Computed values

Task: estimate the PBEsol+DMFT result for FeMg₆Ge₂ (P6̄2m).
Answer: largest long-lived d-shell local moment in the paramagnetic state 1.378 Bohr magnetons, maximum equal-time d-shell moment 1.946 Bohr magnetons and quasiparticle mass renormalisation 3.167

Q: What does PBEsol+DMFT give for HfTaCoSi₂ (I4̄m2)?
A: The largest long-lived d-shell local moment in the paramagnetic state is 0.626 Bohr magnetons, the maximum equal-time d-shell moment is 1.522 Bohr magnetons and the quasiparticle mass renormalisation is 1.496.

Task: estimate the PBEsol+DMFT result for NbMo₂S₄ (C2/m).
Answer: largest long-lived d-shell local moment in the paramagnetic state 0.209 Bohr magnetons, maximum equal-time d-shell moment 1.721 Bohr magnetons and quasiparticle mass renormalisation 1.159

Task: estimate the PBEsol+DMFT result for IrCuO₄ (I4₁md).
Answer: largest long-lived d-shell local moment in the paramagnetic state 0.015 Bohr magnetons, maximum equal-time d-shell moment 0.443 Bohr magnetons and quasiparticle mass renormalisation 1.003

Q: What does PBEsol+DMFT give for Ru₆PtPd (Fm3̄m)?
A: The largest long-lived d-shell local moment in the paramagnetic state is 0.179 Bohr magnetons, the maximum equal-time d-shell moment is 1.595 Bohr magnetons and the quasiparticle mass renormalisation is 1.236.

Q: What does PBEsol+DMFT give for Cr₂MoVN₄ (P6̄m2) (-2.25% biaxial strain in the (0001) plane)?
A: The largest long-lived d-shell local moment in the paramagnetic state is 0.430 Bohr magnetons, the maximum equal-time d-shell moment is 1.906 Bohr magnetons and the quasiparticle mass renormalisation is 1.462.

Q: What does PBEsol+DMFT give for HfTi₃C₂N₂ (R3̄m)?
A: The largest long-lived d-shell local moment in the paramagnetic state is 0.112 Bohr magnetons, the maximum equal-time d-shell moment is 1.470 Bohr magnetons and the quasiparticle mass renormalisation is 1.131.

Task: estimate the PBEsol+DMFT result for post-perovskite iron(III) oxide (-1.6% biaxial strain in the (001) plane).
Answer: largest long-lived d-shell local moment in the paramagnetic state 4.727 Bohr magnetons and maximum equal-time d-shell moment 4.752 Bohr magnetons